DFT (r2SCAN) predicts that a stack of monoclinic HfO2(001) between TiN(111) electrodes (the stack's interface 1) (remark: one small model of the interface) has a Ti-Hf bonds per unit interface area, from electrode Ti to oxide Hf of 2.5 per nm², an average Ti-Hf bond length across the metal gate/oxide interface of 3.03 Å, a Ti-O bonds per unit interface area, from electrode Ti to oxide O of 20.1 per nm² and an average Ti-O bond length across the metal gate/oxide interface of 2.19 Å.